Computed values

Compound & Symmetry & Case & Theory & Remark & Mean strain normal to the load axis [%] \\
\hline
Sc₂InGaO₆ & R3, no. 146 & +1.5% strain applied along the [11̄00] axis & r²SCAN & - & -0.508 \\
Pb₂ZrTiO₆ (PZT 50/50) & I4mm, no. 107 & +1.6% strain applied along the [001] axis & GGA-PBEsol & - & -0.392 \\
wurtzite copper(I) chloride & P6₃mc, no. 186 & +1.6% strain applied along the [11̄00] axis & GGA-PBE & - & -0.612 \\
ZrTaC₂ & R3̄m, no. 166 & -1% strain applied along the [0001] axis & GGA-PBEsol & - & 0.251 \\
MnCo & P-6m2 & +1.5% uniaxial strain along [0001] & r²SCAN & - & -0.322 \\
NbMoSe₂S₂ & P3m1, no. 156 & -0.5% strain applied along the [11̄00] axis & PBE+D3(BJ) & - & 0.057 \\
Ba₂CoCuO₆ & P3̄m1, no. 164 & -1.5% strain applied along the [0001] axis & GGA-PBEsol & doubtful & 0.291 \\
AgCu3O2 & Cmce & -2% uniaxial strain along [100] & GGA-PBEsol & - & 0.830 \\
GaN (gallium nitride) & - & -2% strain applied along the [11̄00] axis & GGA-PBEsol & - & 0.501 \\
TaCr₃Si₄ & R3, no. 146 & +2% strain applied along the [0001] axis & GGA-PBEsol & - & -0.546 \\
Mo₃CrN₄ & P3̄m1, no. 164 & +0.8% strain applied along the [11̄00] axis & GGA-PBEsol & - & -0.188 \\
GaAlSb₂ & R3m, no. 160 & -3% strain applied along the [112̄0] axis & GGA-PBEsol & - & 0.732 \\